DFT results

MgCdRh$_8$Zn$_4$Sn$_2$ (space group I4/mmm, tetragonal)
functional: SevenNet-l3i5 (machine-learned potential)
shear modulus (Hill average): 33.59 GPa
Young's modulus (Hill average): 94.54 GPa
elastic constant C11: 181.2 GPa
elastic constant C12: 163.1 GPa
elastic constant C13: 161.4 GPa
elastic constant C33: 198.4 GPa

CrPd$_5$P (space group P4/mmm, tetragonal)
functional: MACE-MPA-0 (machine-learned potential)
shear modulus (Hill average): 53.33 GPa
Young's modulus (Hill average): 142.2 GPa
elastic constant C11: 199.3 GPa
elastic constant C12: 128.1 GPa
elastic constant C13: 103.0 GPa
elastic constant C33: 211.9 GPa

SrGeH$_6$ (space group R$\bar{3}$m, rhombohedral)
functional: PBEsol
shear modulus (Hill average): 22.48 GPa
Young's modulus (Hill average): 57.56 GPa
elastic constant C11: 82.06 GPa
elastic constant C12: 21.98 GPa
elastic constant C13: 10.78 GPa

CoNi$_2$Ag$_3$Al$_6$ (space group Pm, monoclinic)
functional: MACE-MPA-0 (machine-learned potential)
shear modulus (Hill average): 38.61 GPa
Young's modulus (Hill average): 104.8 GPa
Poisson's ratio (Hill average): 0.358
longitudinal speed of sound in a polycrystal: 5.190 km/s
transverse speed of sound in a polycrystal: 2.442 km/s
elastic Debye temperature: 338.4 K

CoCu$_7$ (space group Fm$\bar{3}$m, cubic)
functional: PET-OMat-S (machine-learned potential)
remark: not the ground state
shear modulus (Hill average): 52.74 GPa
Young's modulus (Hill average): 141.3 GPa
elastic constant C11: 182.5 GPa
elastic constant C12: 129.2 GPa
elastic constant C44: 83.09 GPa
Poisson's ratio (Hill average): 0.340

PbSiGe2 (space group Pmm2), on the lattice of SnSiGe2
functional: MACE-MPA-0 (machine-learned potential)
shear modulus (Hill average): 20.05 GPa
Young's modulus (Hill average): 55.04 GPa
Poisson's ratio (Hill average): 0.373
longitudinal speed of sound in a polycrystal: 3.961 km/s
transverse speed of sound in a polycrystal: 1.785 km/s
elastic Debye temperature: 204.7 K

ordered Ge$_{0.2}$Si$_{0.8}$C (space group P3m1, trigonal), on the lattice of SnSi4C5
functional: PET-MAD-S 1.6 (machine-learned potential)
shear modulus (Hill average): 159.1 GPa
Young's modulus (Hill average): 357.6 GPa
elastic constant C11: 395.1 GPa
elastic constant C12: 63.78 GPa
elastic constant C13: 23.12 GPa
elastic constant C33: 417.8 GPa

Pd$_5$Al$_3$ (space group Cmmm, orthorhombic)
functional: EAM (force field)
remark: doubtful: it relaxed to a cell whose proportions differ from the given one's by over 8%
shear modulus (Hill average): 40.63 GPa
Young's modulus (Hill average): 110.8 GPa
Poisson's ratio (Hill average): 0.364
longitudinal speed of sound in a polycrystal: 4.799 km/s
transverse speed of sound in a polycrystal: 2.218 km/s
elastic Debye temperature: 298.9 K

CoCu11 (space group C2/m)
functional: PET-OMat-S (machine-learned potential)
shear modulus (Hill average): 53.59 GPa
Young's modulus (Hill average): 143.4 GPa
Poisson's ratio (Hill average): 0.338
longitudinal speed of sound in a polycrystal: 4.939 km/s
transverse speed of sound in a polycrystal: 2.445 km/s
elastic Debye temperature: 359.9 K

HfAu$_4$Hg (space group C2/m, monoclinic)
functional: MACE-MPA-0 (machine-learned potential)
remark: doubtful: it relaxed to a cell whose proportions differ from the given one's by over 8%
shear modulus (Hill average): 25.35 GPa
Young's modulus (Hill average): 70.01 GPa
Poisson's ratio (Hill average): 0.381
longitudinal speed of sound in a polycrystal: 2.821 km/s
transverse speed of sound in a polycrystal: 1.236 km/s
elastic Debye temperature: 154.5 K

CoMn$_7$B$_4$ (space group Amm2, orthorhombic)
functional: PET-OMat-S (machine-learned potential)
shear modulus (Hill average): 126.2 GPa
Young's modulus (Hill average): 317.5 GPa
Poisson's ratio (Hill average): 0.258
longitudinal speed of sound in a polycrystal: 7.121 km/s
transverse speed of sound in a polycrystal: 4.065 km/s
elastic Debye temperature: 650.9 K

MoRh2 (space group I4/mmm)
functional: MACE-MPA-0 (machine-learned potential)
shear modulus (Hill average): 136.7 GPa
Young's modulus (Hill average): 346.3 GPa
elastic constant C11: 460.6 GPa
elastic constant C12: 107.8 GPa
elastic constant C13: 170.6 GPa
elastic constant C33: 405.4 GPa

Hf$_5$C$_4$S (space group R$\bar{3}$m, rhombohedral)
functional: SevenNet-0 (machine-learned potential)
shear modulus (Hill average): 110.7 GPa
Young's modulus (Hill average): 282.9 GPa
elastic constant C11: 363.8 GPa
elastic constant C12: 123.9 GPa
elastic constant C13: 142.9 GPa
elastic constant C33: 358.2 GPa

MnCo$_4$Al$_5$ (space group P4/mmm, tetragonal)
functional: PET-OMat-S (machine-learned potential)
shear modulus (Hill average): 94.93 GPa
Young's modulus (Hill average): 238.8 GPa
elastic constant C11: 271.6 GPa
elastic constant C12: 115.0 GPa
elastic constant C13: 130.8 GPa
elastic constant C33: 196.8 GPa

Mo$_3$GaC$_2$ (space group P6$_3$/mmc, hexagonal)
functional: PET-OMat-S (machine-learned potential)
shear modulus (Hill average): 100.7 GPa
Young's modulus (Hill average): 258.7 GPa
elastic constant C11: 313.9 GPa
elastic constant C12: 111.6 GPa
elastic constant C13: 162.7 GPa
elastic constant C33: 304.2 GPa

ZrAl$_2$N (space group Cmmm, orthorhombic)
functional: PET-OMAD-S (machine-learned potential)
shear modulus (Hill average): 54.87 GPa
Young's modulus (Hill average): 145.3 GPa
Poisson's ratio (Hill average): 0.325
longitudinal speed of sound in a polycrystal: 6.644 km/s
transverse speed of sound in a polycrystal: 3.386 km/s
elastic Debye temperature: 470.8 K

Ni3Cu3Ga2 (space group Pmmm)
functional: r2SCAN
shear modulus (Hill average): 75.80 GPa
Young's modulus (Hill average): 199.2 GPa
Poisson's ratio (Hill average): 0.314
longitudinal speed of sound in a polycrystal: 5.532 km/s
transverse speed of sound in a polycrystal: 2.881 km/s
elastic Debye temperature: 425.2 K

Mg$_2$AlTaO$_6$ (space group R3, rhombohedral), on the lattice of Mg2ScTaO6
functional: r2SCAN
shear modulus (Hill average): 65.70 GPa
Young's modulus (Hill average): 166.6 GPa
elastic constant C11: 262.4 GPa
elastic constant C12: 81.75 GPa
elastic constant C13: 38.47 GPa

Zr3S (space group P6322)
functional: r2SCAN
shear modulus (Hill average): 39.70 GPa
Young's modulus (Hill average): 106.9 GPa
elastic constant C11: 166.5 GPa
elastic constant C12: 87.23 GPa
elastic constant C13: 94.90 GPa
elastic constant C33: 158.6 GPa

ScHOSe (space group P2$_1$/m, monoclinic)
functional: SevenNet-0 (machine-learned potential)
shear modulus (Hill average): 27.22 GPa
Young's modulus (Hill average): 73.51 GPa
Poisson's ratio (Hill average): 0.350
longitudinal speed of sound in a polycrystal: 5.429 km/s
transverse speed of sound in a polycrystal: 2.606 km/s
elastic Debye temperature: 356.9 K

LaZnP (space group P63/mmc)
functional: PBEsol
shear modulus (Hill average): 61.07 GPa
Young's modulus (Hill average): 149.7 GPa
elastic constant C11: 175.3 GPa
elastic constant C12: 58.58 GPa
elastic constant C13: 58.70 GPa
elastic constant C33: 124.9 GPa

LaIn$_2$BiTe$_4$ (space group P2/m, monoclinic)
functional: PET-OMat-S (machine-learned potential)
shear modulus (Hill average): 13.74 GPa
Young's modulus (Hill average): 34.90 GPa
Poisson's ratio (Hill average): 0.270
longitudinal speed of sound in a polycrystal: 2.655 km/s
transverse speed of sound in a polycrystal: 1.491 km/s
elastic Debye temperature: 148.9 K

Ni$_7$Mg (space group Fm$\bar{3}$m, cubic)
functional: r2SCAN
remark: doubtful
shear modulus (Hill average): 85.85 GPa
Young's modulus (Hill average): 222.3 GPa
elastic constant C11: 243.5 GPa
elastic constant C12: 148.6 GPa
elastic constant C44: 127.5 GPa
Poisson's ratio (Hill average): 0.294

Ga$_4$BN$_4$Sb (space group R3m, rhombohedral)
functional: MACE-MPA-0 (machine-learned potential)
shear modulus (Hill average): 24.16 GPa
Young's modulus (Hill average): 65.65 GPa
elastic constant C11: 169.8 GPa
elastic constant C12: 117.0 GPa
elastic constant C13: 11.62 GPa
elastic constant C33: 123.2 GPa

Sr$_2$ZnPBi (space group P2$_1$/m, monoclinic)
functional: PBEsol
shear modulus (Hill average): 19.34 GPa
Young's modulus (Hill average): 48.84 GPa
Poisson's ratio (Hill average): 0.263
longitudinal speed of sound in a polycrystal: 3.358 km/s
transverse speed of sound in a polycrystal: 1.905 km/s

Hf$_2$WV$_2$Se$_{10}$ (space group P$\bar{3}$m1, trigonal)
functional: LDA
remark: doubtful
shear modulus (Hill average): 34.41 GPa
Young's modulus (Hill average): 82.44 GPa
elastic constant C11: 125.9 GPa
elastic constant C12: 15.81 GPa
elastic constant C13: 23.93 GPa
elastic constant C33: 55.27 GPa

MgZnGaAl$_2$ (space group I4mm, tetragonal)
functional: PET-OMAD-S (machine-learned potential)
shear modulus (Hill average): 24.30 GPa
Young's modulus (Hill average): 64.65 GPa
elastic constant C11: 90.18 GPa
elastic constant C12: 54.80 GPa
elastic constant C13: 36.81 GPa
elastic constant C33: 137.3 GPa

Sc4BiSe3 (space group Pmmm)
functional: MACE-MPA-0 (machine-learned potential)
shear modulus (Hill average): 35.90 GPa
Young's modulus (Hill average): 91.28 GPa
Poisson's ratio (Hill average): 0.272
longitudinal speed of sound in a polycrystal: 4.432 km/s
transverse speed of sound in a polycrystal: 2.482 km/s
elastic Debye temperature: 292.3 K

In2BiAs (space group P-4m2), on the lattice of In2BiSb
functional: r2SCAN
shear modulus (Hill average): 18.90 GPa
Young's modulus (Hill average): 45.75 GPa
elastic constant C11: 53.96 GPa
elastic constant C12: 8.14 GPa
elastic constant C13: 17.01 GPa
elastic constant C33: 44.85 GPa

Cd3HgS2Te2 (space group Pm)
functional: Stillinger-Weber (force field)
shear modulus (Hill average): 23.39 GPa
Young's modulus (Hill average): 60.43 GPa
Poisson's ratio (Hill average): 0.292
longitudinal speed of sound in a polycrystal: 3.605 km/s
transverse speed of sound in a polycrystal: 1.955 km/s
elastic Debye temperature: 211.2 K

Cd2HgS2Te (space group Cm)
functional: PET-OMat-S (machine-learned potential)
shear modulus (Hill average): 14.25 GPa
Young's modulus (Hill average): 38.56 GPa
Poisson's ratio (Hill average): 0.353
longitudinal speed of sound in a polycrystal: 3.294 km/s
transverse speed of sound in a polycrystal: 1.570 km/s
elastic Debye temperature: 170.1 K

Ti$_3$RuCoCu (space group I4/mmm, tetragonal), I4/mmm order with 100% unlike pairs
functional: MACE-MPA-0 (machine-learned potential)
shear modulus (Hill average): 44.96 GPa
Young's modulus (Hill average): 122.7 GPa
highest zone-centre vibration of the computed cell: 277.3 cm⁻¹
energy relative to the P4mm order: 5.036 meV/atom
Poisson's ratio (Hill average): 0.365
longitudinal speed of sound in a polycrystal: 5.442 km/s